Relaxed structures from a DFT study of N on O's site next to a vacancy of O in GeO2 (P42/mnm)

They can include metastable forms, forms that only their symmetry keeps from distorting, and reference structures, such as a clean host or a free molecule. Many lattices were held, and may come from another functional. Learned potentials proposed many of the starting structures, and made any amorphous part.

A supercell with the defect (28 Ge, 1 N and 54 O atoms, charge +1), relaxed in r2SCAN:
83
Lattice="-4.4116 0 8.6103 -8.8233 -4.4116 0 4.4116 -8.8233 -2.8701" pbc="T T T"
O 0.854 -9.705 -1.462
O -5.263 -12.37 -1.447
Ge -2.144 -11.092 -1.438
O -3.539 -9.688 -1.423
O -0.856 -7.964 -1.41
Ge -2.227 -6.598 -1.417
Ge 2.204 -6.629 -1.443
O 0.834 -5.295 -1.406
Ge -4.548 -4.267 -0.118
O -5.776 -10.177 -0.005
O -1.341 -10.18 0.013
Ge 0.046 -8.882 -0.025
Ge -4.428 -8.842 -0.004
O -7.454 -7.476 0.007
O 1.358 -7.502 -0.008
O -5.712 -5.789 -0.009
Ge 0.013 -4.388 0.018
O -3.025 -3.099 -0.015
O -1.355 -1.335 -0.004
O -3.09 -7.417 0.053
O -1.424 -5.72 0.059
O -5.261 -12.378 1.416
Ge -6.623 -11.041 1.423
Ge -2.245 -10.992 1.449
O -3.561 -9.658 1.438
O -5.28 -7.971 1.429
O -0.779 -8.043 1.432
Ge -2.023 -6.8 1.437
Ge -6.608 -6.599 1.437
O -7.957 -5.259 1.426
O 0.828 -5.286 1.436
N -5.174 -3.631 1.434
O -0.835 -3.526 1.436
Ge -2.202 -2.213 1.429
O -3.097 -7.41 2.819
O -1.424 -5.719 2.818
O -7.485 -11.891 2.853
O -5.794 -10.153 2.853
O -1.356 -10.152 2.879
Ge 0.055 -8.878 2.892
Ge -8.817 -8.794 2.864
Ge -4.447 -8.823 2.866
O -7.462 -7.47 2.872
O -5.721 -5.784 2.886
Ge -8.819 -4.41 2.853
O -7.465 -3.064 2.882
O -3.016 -3.115 2.877
O -1.35 -1.348 2.861
Ge -4.548 -4.267 2.988
Ge -6.664 -10.994 4.286
O -8 -9.686 4.292
O -3.561 -9.663 4.293
O -9.659 -7.972 4.312
O -5.269 -7.959 4.307
O -0.854 -7.953 4.275
Ge -6.613 -6.622 4.317
Ge -2.228 -6.597 4.293
O -7.956 -5.272 4.291
O -3.599 -5.24 4.293
Ge -2.173 -2.227 4.308
O -3.533 -0.904 4.303
O -5.304 -3.504 4.404
O -7.472 -11.886 5.722
O -5.773 -10.166 5.721
Ge -4.429 -8.817 5.734
Ge -0.008 -8.81 5.732
O -3.074 -7.466 5.725
O -10.161 -5.766 5.739
O -1.374 -5.749 5.729
Ge -8.815 -4.413 5.698
O -7.488 -3.045 5.746
Ge -8.81 -8.839 5.755
O -7.473 -7.47 5.758
O -5.777 -5.749 5.766
Ge -4.403 -4.417 5.789
O -3.04 -3.083 5.754
O -9.726 -3.506 7.081
O -9.662 -7.976 7.177
Ge -11.004 -6.64 7.178
O -8.001 -5.231 7.194
O -5.255 -3.549 7.195
Ge -6.611 -2.194 7.175
O -3.537 -0.872 7.194

A supercell with the defect (28 Ge, 1 N and 54 O atoms, charge +1), relaxed in HSE06:
83
Lattice="-4.4116 0 8.6103 -8.8233 -4.4116 0 4.4116 -8.8233 -2.8701" pbc="T T T"
O 0.854 -9.703 -1.462
O -5.259 -12.371 -1.447
Ge -2.136 -11.1 -1.437
O -3.544 -9.685 -1.424
O -0.85 -7.969 -1.411
Ge -2.226 -6.6 -1.415
Ge 2.204 -6.63 -1.444
O 0.833 -5.291 -1.406
Ge -4.554 -4.26 -0.126
O -5.779 -10.179 -0.006
O -1.341 -10.185 0.013
Ge 0.05 -8.885 -0.027
Ge -4.428 -8.842 -0.005
O -7.453 -7.474 0.008
O 1.361 -7.499 -0.009
O -5.72 -5.788 -0.012
Ge 0.014 -4.387 0.018
O -3.026 -3.092 -0.017
O -1.357 -1.338 -0.004
O -3.082 -7.417 0.053
O -1.422 -5.729 0.058
O -5.258 -12.379 1.415
Ge -6.623 -11.041 1.422
Ge -2.248 -10.988 1.449
O -3.566 -9.657 1.438
O -5.274 -7.968 1.429
O -0.774 -8.048 1.431
Ge -2.012 -6.808 1.436
Ge -6.609 -6.596 1.437
O -7.96 -5.256 1.426
O 0.825 -5.282 1.436
N -5.168 -3.64 1.435
O -0.837 -3.532 1.436
Ge -2.202 -2.213 1.43
O -3.089 -7.41 2.817
O -1.422 -5.727 2.817
O -7.483 -11.888 2.852
O -5.798 -10.153 2.851
O -1.36 -10.154 2.88
Ge 0.056 -8.88 2.893
Ge -8.816 -8.792 2.863
Ge -4.448 -8.821 2.865
O -7.461 -7.467 2.871
O -5.729 -5.783 2.889
Ge -8.82 -4.411 2.853
O -7.46 -3.063 2.882
O -3.016 -3.109 2.879
O -1.351 -1.351 2.861
Ge -4.554 -4.261 2.997
Ge -6.667 -10.989 4.285
O -8 -9.681 4.292
O -3.566 -9.66 4.292
O -9.656 -7.974 4.311
O -5.268 -7.959 4.307
O -0.849 -7.956 4.276
Ge -6.615 -6.621 4.318
Ge -2.228 -6.598 4.291
O -7.96 -5.269 4.293
O -3.606 -5.235 4.291
Ge -2.172 -2.228 4.308
O -3.533 -0.901 4.304
O -5.304 -3.503 4.408
O -7.467 -11.884 5.722
O -5.773 -10.171 5.722
Ge -4.429 -8.818 5.733
Ge -0.007 -8.809 5.732
O -3.071 -7.463 5.723
O -10.164 -5.768 5.738
O -1.377 -5.751 5.727
Ge -8.816 -4.413 5.697
O -7.486 -3.042 5.746
Ge -8.811 -8.839 5.756
O -7.471 -7.465 5.759
O -5.781 -5.751 5.769
Ge -4.403 -4.416 5.792
O -3.038 -3.081 5.754
O -9.726 -3.504 7.078
O -9.66 -7.977 7.178
Ge -11.005 -6.64 7.178
O -8.008 -5.226 7.197
O -5.252 -3.553 7.196
Ge -6.612 -2.194 7.176
O -3.541 -0.87 7.193

A supercell with the defect (28 Ge, 1 N and 54 O atoms, charge +1), relaxed in PBEsol:
83
Lattice="-4.4116 0 8.6103 -8.8233 -4.4116 0 4.4116 -8.8233 -2.8701" pbc="T T T"
O 0.848 -9.71 -1.463
O -5.257 -12.365 -1.447
Ge -2.139 -11.097 -1.437
O -3.54 -9.693 -1.423
O -0.851 -7.959 -1.408
Ge -2.227 -6.599 -1.416
Ge 2.203 -6.63 -1.443
O 0.827 -5.301 -1.405
Ge -4.546 -4.266 -0.116
O -5.781 -10.174 -0.006
O -1.345 -10.178 0.013
Ge 0.047 -8.883 -0.025
Ge -4.427 -8.842 -0.004
O -7.448 -7.48 0.006
O 1.363 -7.506 -0.009
O -5.711 -5.786 -0.008
Ge 0.013 -4.387 0.018
O -3.018 -3.106 -0.014
O -1.361 -1.331 -0.003
O -3.093 -7.414 0.053
O -1.435 -5.708 0.059
O -5.255 -12.374 1.416
Ge -6.623 -11.042 1.423
Ge -2.245 -10.991 1.448
O -3.564 -9.66 1.438
O -5.277 -7.969 1.429
O -0.776 -8.038 1.432
Ge -2.025 -6.795 1.437
Ge -6.608 -6.598 1.437
O -7.961 -5.262 1.425
O 0.821 -5.293 1.436
N -5.169 -3.627 1.434
O -0.827 -3.518 1.436
Ge -2.203 -2.212 1.43
O -3.1 -7.407 2.818
O -1.434 -5.708 2.817
O -7.48 -11.895 2.853
O -5.799 -10.149 2.853
O -1.362 -10.146 2.879
Ge 0.055 -8.879 2.892
Ge -8.817 -8.793 2.863
Ge -4.447 -8.822 2.866
O -7.456 -7.474 2.872
O -5.722 -5.782 2.885
Ge -8.82 -4.411 2.853
O -7.459 -3.07 2.882
O -3.01 -3.122 2.875
O -1.356 -1.343 2.861
Ge -4.548 -4.267 2.987
Ge -6.664 -10.993 4.285
O -8.007 -9.693 4.291
O -3.564 -9.666 4.293
O -9.652 -7.968 4.313
O -5.265 -7.955 4.308
O -0.849 -7.948 4.274
Ge -6.613 -6.622 4.318
Ge -2.229 -6.597 4.292
O -7.96 -5.277 4.29
O -3.605 -5.243 4.293
Ge -2.172 -2.229 4.308
O -3.538 -0.909 4.303
O -5.298 -3.498 4.406
O -7.466 -11.89 5.721
O -5.778 -10.163 5.722
Ge -4.43 -8.817 5.734
Ge -0.008 -8.808 5.732
O -3.07 -7.469 5.724
O -10.166 -5.761 5.739
O -1.379 -5.744 5.729
Ge -8.814 -4.414 5.698
O -7.483 -3.048 5.746
Ge -8.809 -8.842 5.756
O -7.468 -7.474 5.758
O -5.783 -5.744 5.766
Ge -4.403 -4.417 5.789
O -3.035 -3.087 5.753
O -9.72 -3.501 7.08
O -9.656 -7.972 7.176
Ge -11.002 -6.639 7.177
O -8.006 -5.234 7.194
O -5.249 -3.544 7.194
Ge -6.611 -2.195 7.175
O -3.541 -0.876 7.195

A supercell with the defect (28 Ge, 1 N and 54 O atoms, charge +1), relaxed in RPBE:
83
Lattice="-4.4116 0 8.6103 -8.8233 -4.4116 0 4.4116 -8.8233 -2.8701" pbc="T T T"
O 0.845 -9.716 -1.462
O -5.256 -12.361 -1.447
Ge -2.135 -11.101 -1.437
O -3.535 -9.697 -1.422
O -0.855 -7.952 -1.405
Ge -2.229 -6.597 -1.416
Ge 2.203 -6.63 -1.443
O 0.823 -5.309 -1.403
Ge -4.54 -4.27 -0.111
O -5.78 -10.171 -0.006
O -1.345 -10.173 0.012
Ge 0.044 -8.88 -0.023
Ge -4.425 -8.842 -0.005
O -7.446 -7.485 0.005
O 1.363 -7.512 -0.009
O -5.7 -5.789 -0.004
Ge 0.012 -4.387 0.017
O -3.012 -3.119 -0.011
O -1.362 -1.324 -0.003
O -3.105 -7.405 0.056
O -1.449 -5.69 0.062
O -5.254 -12.37 1.416
Ge -6.622 -11.042 1.423
Ge -2.243 -10.992 1.447
O -3.56 -9.662 1.438
O -5.281 -7.972 1.428
O -0.782 -8.026 1.432
Ge -2.036 -6.783 1.437
Ge -6.606 -6.6 1.437
O -7.957 -5.267 1.424
O 0.817 -5.302 1.436
N -5.168 -3.625 1.434
O -0.82 -3.507 1.436
Ge -2.203 -2.213 1.43
O -3.113 -7.399 2.817
O -1.448 -5.69 2.815
O -7.479 -11.902 2.853
O -5.797 -10.147 2.853
O -1.362 -10.14 2.879
Ge 0.053 -8.878 2.891
Ge -8.818 -8.793 2.863
Ge -4.446 -8.822 2.866
O -7.454 -7.479 2.872
O -5.709 -5.785 2.881
Ge -8.818 -4.412 2.852
O -7.459 -3.075 2.882
O -3.003 -3.137 2.872
O -1.358 -1.337 2.862
Ge -4.543 -4.272 2.982
Ge -6.662 -10.996 4.286
O -8.01 -9.702 4.289
O -3.563 -9.67 4.294
O -9.649 -7.962 4.314
O -5.266 -7.953 4.309
O -0.852 -7.94 4.271
Ge -6.611 -6.622 4.317
Ge -2.231 -6.595 4.292
O -7.957 -5.281 4.289
O -3.603 -5.249 4.294
Ge -2.173 -2.231 4.308
O -3.542 -0.915 4.302
O -5.295 -3.496 4.401
O -7.466 -11.895 5.722
O -5.777 -10.159 5.723
Ge -4.431 -8.817 5.736
Ge -0.009 -8.808 5.731
O -3.071 -7.475 5.725
O -10.166 -5.756 5.738
O -1.38 -5.74 5.73
Ge -8.813 -4.415 5.699
O -7.483 -3.053 5.746
Ge -8.806 -8.844 5.756
O -7.468 -7.478 5.758
O -5.782 -5.739 5.766
Ge -4.402 -4.417 5.788
O -3.034 -3.092 5.753
O -9.717 -3.499 7.084
O -9.656 -7.971 7.175
Ge -11 -6.639 7.178
O -8.004 -5.239 7.192
O -5.247 -3.536 7.193
Ge -6.611 -2.195 7.175
O -3.54 -0.879 7.196
